First-principles data

formula	case	functional	remark	Gibbs free energy of reaction at 25 °C [kJ/mol]
the aqueous reaction HF + SiCl2(OH)2 → HCl + SiFCl(OH)2	undissociated molecules at 1 mol/L in pure water, no explicit solvent	DLPNO-CCSD(T)/CBS//B3LYP-D4 plus ωB97M-V/SMD solvation	checked against only a few measurements; the continuum hydrates HF too weakly	-45.1